transition-state theory on r²SCAN+rVV10 gives the reaction O-H* + Ru(tmm)(CO)3 → O-Ru(CO)3(tmm·H)* (Ru(tmm)(CO)3 = tricarbonyl(trimethylenemethane)ruthenium) at a full inhibitor layer of (3-aminopropyl)triethoxysilane (bound by APTES + H* → SiC7H18NO2* + C2H6O; 1.4 per nm²) on amorphous SiO2 with 4.1 OH per nm² (1.45 nm² cell, gas at 10 Pa) (remark: not checked against measurements; an unconfirmed saddle; one patch of a glass that a learned potential made; the slab has a lower form; with estimated vibrations) a log₁₀ of the Arrhenius prefactor for the surface reaction starting from the adsorbed state, in s⁻¹, at 250 °C of 11.9 and a base-10 logarithm of the unimolecular rate constant from the adsorbed state in s⁻¹ at 250 °C of -6.7.